Simulation summary

Crystal, Symmetry, System, experiment, Method, Remark, net magnetization [μB/atom]
tetragonal MnTe, P4/nmm, -, -, DFT (LDA), not the ground state, 0.8
B2 FeAl, -, "+2% uniaxial strain along [110], other dimensions held", -, DFT-HSE06, "doubtful: the cells may be in different spin or electronic states, so their differences needn't come from the stated change", 1.2
hexagonal LuNi₅, P6/mmm, +1% uniaxial strain along [0001], -, DFT-r2SCAN, -, 0.3
orthorhombic CaMn₂O₃, Cmmm, on the lattice of CaCu2O3, -, DFT-HSE06, -, 1.3
hexagonal VCuO₂, P6₃/mmc, on the lattice of ScCuO2, -, r2SCAN+SOC, -, 0.5
TiCoCu, I4mm, "+2.4% biaxial strain in the (001) plane, other dimensions held", -, r2SCAN-L, -, 0.2
orthorhombic CrNi₃, Pmmm, -, -, DFT-r2SCAN, doubtful, 0.9
triclinic C₁₄H₈Fe₂N₆O₄S₄, P1̄, at 4 GPa, -, SCAN, -, 0.1
Co3Ni, P-6m2, -, -, DFT (LDA), -, 1.3
tetragonal UGa₃, P4/mmm, -, -, DFT-PBEsol, not the ground state, 0.0
cubic CoO, Fm3̄m, +1.6% biaxial strain in the (110) plane, -, LAK, not the ground state, 1.5
trigonal KLuFeCl₆, P312, -, -, WC, -, 0.4
monoclinic BaLaNiSbO₆, Cm, on the lattice of BaLaNiBiO6, -, GAM, -, 0.2
monoclinic NiCu, C2, -, -, DFT-PBEsol, -, 0.1
tetragonal Fe₃Pt₂Ni₃, P4̄m2, -, -, DFT-PBEsol, -, 1.4
cubic CrIr₂Sn, Fm3̄m, -, -, vdW-DF-cx, -, 1.0
MgV5O12, C2, +2% uniaxial strain along [100], -, DFT-HSE06, -, 0.2
Cr2Te2BrI, Pmm2, spins alternating (010) planes, -, MS0, -, 0.0
tetragonal TaCo₂Ni, I4̄m2, -, -, SOGGA, -, 0.4
FeNi3B4, Pmm2, -, -, DFT-PBEsol, -, 0.1
TiMnSe4, C2/m, -, -, DFT-HSE06, -, 0.5
Nb4W2CoNi, R-3m, +1% biaxial strain in the (0001) plane, -, optPBE-vdW, -, 0.1
L21 Co₂FeAl, -, -, "saturation moment per atom 1.32 μB (L2_1, 4 K)", WC, -, 1.2
CrRh2Pb, I4/mmm, +1% biaxial strain in the (001) plane, -, PBEsol+SOC, -, 0.0